DFT results

## Sc4TiN4 (I4/m)
r2SCAN+DMFT at 600 K with no U on the anions results
DMFT optical spectral weight below 0.5 eV relative to band theory: 99 %
light transmittance τ_v (metal film, thickness 10 nm, DMFT): 57 %
α_sol (flat surface, DMFT): 55.4 %
α_DMFT(λ = 5000 nm): 30.9 per μm
5000 nm optical reflectivity within DMFT: 90 %
paramagnetic gap from the DMFT optics calculation: 0.0 eV

## ScCoGe (Pnma)
r²SCAN results
net spin moment: 0.00 Bohr magnetons per atom

## orthorhombic Ru2Si3
r²SCAN results
net spin moment: 0.00 Bohr magnetons per atom

## VCoGe (Pnma)
r²SCAN results
modulus of rigidity (G): 97 GPa
tensile modulus: 243 GPa

## Si2 Te1 (Pmmn, no. 59)
r2SCAN+rVV10, harmonic results
min. optical phonon freq. at Γ (DFT-r2SCAN, neg. if imag.): -35 1/cm
highest optical phonon frequency at the Gamma point calculated with r2SCAN without LO/TO splitting: 499 1/cm
lowest phonon frequency at cell-doubling wave vectors from r2SCAN (negative values denote imaginary modes): -46 1/cm
max. imag. phonon freq. (r2SCAN, listed as negative, 0 if none): -46 1/cm
maximum phonon wavenumber at the r2SCAN level: 504 1/cm

## Hf1 N1 Ta1 (P4/nmm, no. 129)
the Boltzmann equation for a metal (on r2SCAN's electron-phonon coupling, with PBEsol's spin-orbit correction) results
electron mean free path λ at 300 K (r2SCAN, with any SOC correction): 5.1 nm
r2SCAN electron-phonon resistivity at 300 K, SOC-corrected where applicable: 29.37 uOhm cm
electrical resistivity of a square nanowire 8 nm wide at 300 K (r2SCAN, with any SOC correction): 44.1 uOhm cm
Drude momentum relaxation time of electrons at 300 K in r2SCAN, with any spin-orbit coupling correction included: 7.2 fs
resistivity anisotropy ρ_max/ρ_min (r2SCAN, with any spin-orbit correction): 1.27
ρ_ph(300 K) along the best-conducting direction (r2SCAN, SOC-corrected where applicable): 27.28 uOhm cm

## Hf1 O5 Y2 (Cmcm, no. 63)
r²SCAN results
bulk modulus K: 153 GPa

## ZrAl4C4 (P-3m1)
phonons alone in PBEsol, at 300 K results
300 K mean free path of conduction electrons: 9.0 nm

## Pd2Te (Pnma)
Eliashberg theory (on r2SCAN's linear response, with PBEsol's spin-orbit correction) results
λ⟨ω²⟩ (r2SCAN, with any SOC correction): 58 meV²
Allen-Dynes logarithmic average frequency ω_ln (r2SCAN, any SOC correction included): 7.3 meV

## half-Heusler TiPtSn (100)
r2SCAN+rVV10 results
surface energy γ: 2.20 J/m2

## Al3 Sc7 (Immm, no. 71)
r²SCAN results
ratio of the second-largest to the largest principal plasma energy: 0.95
solar-weighted absorptance of a planar surface: 46 %
daylight transmittance at a film thickness of 10 nm: 32 %
localised surface plasmon Q factor (−ε_1/ε_2) for 800 nm light: 0.119
reflectivity at 800 nm: 59 %
reflectance contrast between polarisations at 800 nm: 3 points

## ordered Cd0.25Zn0.75Se (I-42m, no. 121)
r²SCAN results
bulk modulus K: 61 GPa